Simulation summary

| Formula | Space group | System | Theory | Remark | Result |
|---|---|---|---|---|---|
| wurtzite AlN | P63mc | B on Al's site next to a vacancy of N, in its lowest form at each charge | DD-r2SCAN | not checked against measurements | relaxation volume of the defect with charge 0 -8.4 Å^3; dE_f/dε for biaxial strain in the (001) plane, tension positive, q = 0 133 meV/%; dE_f/dε for uniaxial stress ∥ [100] (ε > 0 in tension, q = 0, min. over orientations) 4 meV/%; strain sensitivity of the defect formation energy under [100] uniaxial tensile stress, signed maximum over orientations (q = 0) 135 meV/% |
| Mg-doped wurtzite GaN with 18.8% cation substitution and compensating N vacancies on 6.25% of N sites | - | zero pressure, one Ga39Mg9N45 SQS | DFT-LDA | not checked against measurements | squared thickness-mode coupling factor k_t² 3.1 % |
| aqueous half-reaction [RuO2F3(H2O)]⁻ + 2 H⁺ + 2 e⁻ ⇌ [RuF3(OH)2(H2O)]⁻ | - | - | PBE0-D3(BJ)/SMD//B3LYP-D4 with no outer waters | the same calculation in ωB97M-V/SMD missed its lab check; the method's mean absolute error on like measurements is 0.38 V | standard reduction potential E° versus the standard hydrogen electrode 1.24 V |
| iridium (Ir) | Fm-3m | isolated 0.44 nm thick (111) slab, 2 ML thick | RPBE on rescaled r2SCAN geometries | this method missed its lab check on elements' work functions | Φ 5.29 eV |
| the gas-phase reaction CH3CH(CH3)CHC(CH3)CH3 → CH3CHCHC(CH3)CH3 + CH3 | - | - | a collision-limit estimate on r2SCAN-D4//PBE0-D3(BJ) with Lindemann falloff | not checked against measurements | log k upper limit (base 10, k in s⁻¹) at 300 °C and 100 Pa N2 -4.0 |
| the reaction SiH2CH3* → CH3* + SiH2* on Si-terminated NiSi2(111) | - | - | harmonic transition-state theory on RPBE//rev-vdW-DF2 | - | 200 °C forward rate constant, log10(k/s⁻¹) -3.6; 300 °C forward rate constant, log10(k/s⁻¹) -0.9; 400 °C forward rate constant, log10(k/s⁻¹) 1.0; base-10 logarithm of the per-site reverse rate constant in s⁻¹ at 300 °C and unit coverages 0.0 |
| the aqueous cleavage of the In-N bond of In(OH)2(H2O)-NHIn(OH)2(H2O) (a cluster model of InN) by H2O2 (keeping its O-O bond) | - | 3 further explicit waters, etchant at 1 mol/L, a path on which the metal first binds the new group | ωB97M-V/SMD//B3LYP-D4 | this method missed its lab check; the metal has fewer neighbors than in many solids, so may react far more easily than its film; the metal may hold too few waters; ωB97M-V's barriers on metals are below measured ones; forms with a further bridge, which can be much lower, were left out | Gibbs energy of activation at 25 °C taken as the largest increase from the reactants or any preceding minimum 67.6 kJ/mol; base-10 logarithm of the per-bond Eyring rate in s⁻¹ at 25 °C and an etchant concentration of 1 mol L⁻¹ 0.9 |
| silicon nitride (Si3N4) | - | N PKA, β-Si3N4 structure, PKA off the threefold axes with 3 Si neighbors, 182-atom supercell, 0 K, recoil direction [-0.17 0.03 0.14 1], 56° from the direction to a bonded neighbor, impact parameter 1.4 Å with the Si atom 1.0 Å ahead, single trajectory, PKA energy 20.6 eV | PBEsol on r2SCAN geometries | not checked against measurements | E_stored (relaxed defect configuration) 9.12 eV |